DFT results

compound & symmetry & system & functional & remark & result \\
\hline
gaseous SnMeBr3 & - & name: tribromo(methyl)tin & ωB97M-V//ωB97X-D3(BJ) & not checked against measurements & IP_vert 10.59 eV; IP_ad 9.84 eV; electron affinity (vertical) 0.58 eV; adiabatic EA 1.94 eV; vertical detachment energy of the anion 3.12 eV \\
N(CH3)2* → CH3NCH2* + H* on the Si-terminated CoSi2(111) surface & - & - & rev-vdW-DF2 & not checked against measurements & ΔE of reaction with adsorbates at infinite separation 0.30 eV \\
tBuNH2 adsorbed on Ru(0001), with a quarter layer of O in hcp hollows (2×2) & - & molecular adsorption, coverage 0.99 nm⁻² & r2SCAN+rVV10 & not checked against measurements & ΔE_ads (negative means binding) -1.77 eV \\
the transition state of the gas-phase reaction HfCpCl3 + B(OH)(OSiH3)2 → Hf(OB(OSiH3)2)CpCl2 + HCl & - & singlet path; second reactant: a molecular model of boron's hydroxyl; surface modeled: silica & ωB97X-D3(BJ) & - & magnitude of the imaginary wavenumber 305 cm^-1; Hirshfeld group charge Q of the atoms originating from the first reactant 0.10 e \\
bare (001) face of TiSi2 in the C54 structure (Strukturbericht notation) & - & reaction [C4H9S]* + MoO2Cl2 → Cl* + [C4H9S]MoO2Cl at a full inhibitor layer of butanethiol (bound by BuSH → C4H9S* + H*; 5.1 per nm²), lateral cell area 1.57 nm², under 10 Pa of gas & transition-state theory on optB88-vdW//r2SCAN+rVV10 & not checked against measurements; from a constrained structure, not a true saddle; the slab has a lower form; the true top may be higher; with estimated vibrations & log10 of the net rate per site in s⁻¹ at 250 °C, for this reaction in the absence of competing ones -5.8; log10 of the net rate per site in s⁻¹ at 400 °C, for this reaction in the absence of competing ones -5.0; log10 of the net rate per site in s⁻¹ at 550 °C, for this reaction in the absence of competing ones -4.4 \\
gas-phase dissociation GeH3(OtBu)⁺ → GeH3⁺ + OtBu & - & - & ωB97M-V//ωB97X-D3(BJ) & not checked against measurements & E_diss at 0 K 2.55 eV \\
the gas-phase dissociative ionization e⁻ + Mo(CO)(PF3) → Mo(CO)⁺ + PF3 + 2 e⁻ & - & - & ωB97M-V//ωB97X-D3(BJ) & not checked against measurements; a ground state's spin is unsure & minimum energy thermochemically required for the reaction at 0 K 7.58 eV \\
amorphous InGaO_x (In/Ga = 1/1) & - & In atom (bonded to 6 O; 3.74 Å from the defect) at an O vacancy holding two H (charge 0; as two H on metals; the missing O was bonded to 1 In and 2 Ga; nearest metals Ga at 1.9 Å, Ga at 2.0 Å, In at 2.2 Å, In at 3.2 Å and Ga at 3.2 Å) & DFT (r2SCAN) & such values missed their lab check, which had only other elements; a learned potential made the glass & ¹¹⁵In NQCC (C_Q) -165 MHz; η (EFG) 0.88 \\
gas-phase ion-pair formation e⁻ + Se2 → Se⁺ + Se⁻ + e⁻ & - & parent molecule: diselenium & B2GP-PLYP-D3(BJ)//ωB97X-D3(BJ) & not checked against measurements & minimum energy thermochemically required for the reaction at 0 K 11.03 eV \\
Ge-substituted InP (F-43m, 1.56% Ge occupancy on the In site, 3.1×10²⁰ cm⁻³) & - & periodic impurity array (q = 0), undoped r2SCAN+rVV10 latt. params., w/o SOC & TASK on r2SCAN geometries & not checked against measurements; its carriers are neither clearly free nor bound & energy shift of the top of the valence band on doping, with the cores of the host atoms lined up -0.015 eV; Bloch spectral weight of the VB edge 99 %; proportion of the VBM wavefunction residing on Ge 0.1 %; minority-spin VBM minus majority-spin VBM 0.006 eV \\
ZrF(OH)2⁺ + F + 2e⁻ channel in electron ionization of gaseous ZrF2(OH)2 & - & - & B2GP-PLYP-D3(BJ)//ωB97X-D3(BJ) & not checked against measurements & minimum energy thermochemically required for the reaction at 0 K 13.52 eV \\
β-Si3N4 & P6_3/m, #176 & (H_i + Ti_Si) complex, charge +1, C1 symmetry, local vibrational mode: the 3rd highest of 4, a bend or wag of H across its bond to N & DFT (r2SCAN) & - & harmonic ¹⁴N → ¹⁵N isotope shift for an N atom 1.07 Å from the defect H atom -2.1 cm^-1 \\